Calculated properties

We ran rSCAN on the (001) surface of wolframite-type InVO4 (P2/c) (9.8 Å film) (remark: doubtful: it includes the strain energy of another functional's geometry) and found that its surface energy is 1.07 J m⁻².
When SrAu3Ga2 (P6/mmm) is calculated with r²SCAN+D4 (remark: doubtful), the DOS within ~0.4 eV of E_F is 0.415 states/eV per atom.
We ran EAM (force field) on Ta4W5Mo (P4/mmm) and found that its elastic constant C44 is 122.8 GPa, its ν (Hill average) is 0.309, its aggregate compressional wave velocity V_P is 4.777 km/s, its polycrystalline shear wave velocity is 2.514 km/s and its Debye temperature (elastic) is 328.2 K.
When the (100) surface of HfNb2Mo8 (C2/m) (7.8 Å film) is calculated with DFT (PBEsol), the DOS within ~0.2 eV of E_F is 1.016 states/eV per atom.